trigonal CuErSe₂(112̄0) slab in P3m1, #156; DFT-r2SCAN; surface energy 0.68 J/m2
Bi4TeSe2 in R-3m, (10-11) surface; r2SCAN+D4; surface energy 0.45 J/m2
orthorhombic AgCaAs(201) slab in Pnma, #62; DFT-r2SCAN; surface energy 0.89 J/m2
monoclinic AlAgTeS(111̄) slab in Cc, #9; r2SCAN+rVV10; surface energy 0.54 J/m2
triclinic Pd₁₃Ge₂(212) slab in P1̄, #2; DFT-r2SCAN; surface energy 1.38 J/m2
tetragonal Nb₄ScC₄(100) slab in I4/m, #87; DFT-r2SCAN; surface energy 2.40 J/m2
orthorhombic Ba₄N₂Cl₅(015) slab in Immm, #71; r2SCAN+rVV10; surface energy 0.43 J/m2
orthorhombic ZnSiN2 in Pna21, (210) surface; r2SCAN+rVV10 (remark: may be polar); surface energy 2.56 J/m2
monoclinic ZnAgLaAs₂(001) slab in P2/m, #10; r2SCAN+rVV10; surface energy 0.70 J/m2
orthorhombic Sn₂IrCa(010) slab in Cmcm, #63; r2SCAN+rVV10; surface energy 0.93 J/m2
KInTe2 in I4/mcm, (211) surface; DFT-r2SCAN; surface energy 0.26 J/m2
ZrPtSn in F-43m, (111) surface; r2SCAN+rVV10; surface energy 1.94 J/m2
C2F6 in C2/m, (11-1) surface; r2SCAN+rVV10; surface energy 0.10 J/m2
Zr2GeTe in R3m, (01-18) surface; DFT-r2SCAN; surface energy 1.05 J/m2
tetragonal Sn₂InPd(112) slab in P4/mmm, #123; r2SCAN+rVV10 (remark: perhaps lowered by a distortion); surface energy 0.13 J/m2
La3ZnCrS7 in P63, (21-31) surface; DFT-r2SCAN; surface energy 0.71 J/m2
monoclinic Zr₄HfN(301) slab in C2/c, #15; DFT-r2SCAN; surface energy 1.97 J/m2
hexagonal SnMg₇(101̄3) slab in P6̄m2, #187; DFT-r2SCAN; surface energy 0.65 J/m2
Sc3PtCu2 in P-3m1, (10-10) surface; DFT-r2SCAN; surface energy 1.47 J/m2
tetragonal Mn₂PrSi₂(104) slab in I4/mmm, #139; DFT-r2SCAN; surface energy 1.36 J/m2
Al2VO5 in Cmcm, (001) surface; DFT-r2SCAN; surface energy 1.04 J/m2
tetragonal Sn₃Te(100) slab in P4/mmm, #123; r2SCAN+rVV10; surface energy 0.55 J/m2
orthorhombic SnInAgS₄(211) slab in Imma, #74; DFT-r2SCAN; surface energy 0.46 J/m2
triclinic BaP₈(110) slab in P1̄, #2; DFT-r2SCAN (remark: may be polar); surface energy 0.57 J/m2